Computed values

hexagonal La2O3, point defect Ti_{La}, net spin moment: 0 μB for charge +1, 1 μB for charge 0 / HSE06 (remark: such energies were too low in their lab check) / vertical photoionization energy (electron release from charge 0) 2.65 eV
monoclinic Ga2O3, point defect C_{i} / DD-RSH-CAM (remark: a lower state may be missing; a charge may not be stable; this method missed its lab check on levels) / zero phonon line (hole capture at charge -1) 4.80 eV / relaxation energy (hole capture at charge -1) 1.92 eV / mean phonon energy (hole capture at charge -1) 78 meV / classical barrier to nonradiative capture (hole capture at charge -1) 1.08 eV / emission peak if radiative (hole capture at charge -1) 2.88 eV / emission width at 300 K (hole capture at charge -1) 0.96 eV
atomic Cl adsorbed on Si-terminated CoSi2(111) precovered with 2.7 Me-amd per nm², 1.49 nm² cell, Me-amd: N,N'-dimethylacetamidinate / r2SCAN+rVV10//rev-vdW-DF2 (remark: the same calculation in rev-vdW-DF2 missed its lab check on clean surfaces; the layer rearranges into a lower form than its reference; the layer has a lower arrangement that the search missed) / adsorption energy (negative if bound) -3.79 eV
supported Nb_4 cluster on bare NiAl(110), not reacted with the substrate / RPBE (remark: the same calculation in r2SCAN+rVV10 missed its lab check) / energy of the heaped or upright form less the flat-lying form 1.27 eV